DFT results

r2SCAN+rVV10 run on hydrogen-covered germanium (110) surface, reaction SiH4(g) + H* → SiH3* + H2(g) (exchange with a surface group; the molecule's Si atom gives one of its own H atoms to the leaving group, and takes the surface's) at a surface Ge atom, 1.36 nm² slab cell finished: Si-Ge distance at the transition state (a bond that the reaction forms) = 3.81 Å, Si-H distance at the transition state (a bond that the reaction forms) = 2.82 Å, H-H distance at the transition state (a bond that the reaction forms) = 1.14 Å, Si-H distance at the transition state (a bond that the reaction breaks, shorter of two) = 1.53 Å, Si-H distance at the transition state (a bond that the reaction breaks, longer of two) = 1.65 Å, Ge-H distance at the transition state (a bond that the reaction breaks) = 1.55 Å
r2SCAN+rVV10 run on 2×1-reconstructed Si(001), otherwise H-terminated, reaction SiHCl3(g) → SiHCl2* + Cl* (dissociative adsorption) at the two atoms of one dimer (bare Ge and bare Ge), 2.36 nm² slab cell finished: Si-Ge distance at the transition state (a bond that the reaction forms) = 2.85 Å, Cl-Ge distance at the transition state (a bond that the reaction forms) = 2.52 Å, Si-Cl distance at the transition state (a bond that the reaction breaks) = 2.18 Å, lower bound on the transition state's imaginary frequency = 66 cm-1